{"compound": "Al3As2Sb", "space_group": "I-4m2", "system": "at 2 GPa", "method": "PET-OMAD-S (machine-learned potential)", "atomic volume [A^3/atom]": 24.1}
{"compound": "Rh10ScZr", "space_group": "C2/m", "system": "-2.25% uniaxial strain along [100]", "method": "r²SCAN+SOC", "atomic volume [A^3/atom]": 14.5}
{"compound": "AgCoS2", "space_group": "R-3m", "method": "PBEsol", "atomic volume [A^3/atom]": 16.5}
{"compound": "GeSiSn2", "space_group": "R3m", "method": "r2SCAN", "atomic volume [A^3/atom]": 27.9}
{"compound": "Cu5Pt3", "space_group": "R-3m", "method": "HISS", "atomic volume [A^3/atom]": 13.3}
{"compound": "H6LiNa3Rb2", "space_group": "C2", "method": "r2SCAN", "atomic volume [A^3/atom]": 17.1}
{"compound": "CdMg3Se3Te", "space_group": "R3m", "method": "SevenNet-l3i5 (machine-learned potential)", "atomic volume [A^3/atom]": 29.4}
{"compound": "HfSe2Te2Zr", "space_group": "Cm", "system": "-3% biaxial strain in the (100) plane", "method": "rVV10", "atomic volume [A^3/atom]": 27.5}
{"compound": "Ge3Ni2Pt", "space_group": "P4/mmm", "method": "r²SCAN+rVV10", "atomic volume [A^3/atom]": 13.6}
{"compound": "HZO", "space_group": "I-4m2", "method": "vdW-DF-C09", "atomic volume [A^3/atom]": 14.1}
{"compound": "Ta7Pt", "space_group": "I4/mmm", "system": "-1% uniaxial strain along [100]", "method": "PET-MAD-S 1.6 (machine-learned potential)", "atomic volume [A^3/atom]": 17.5}
{"compound": "Al2Mo5Pt", "space_group": "P-4m2", "method": "r2SCAN", "atomic volume [A^3/atom]": 15.2}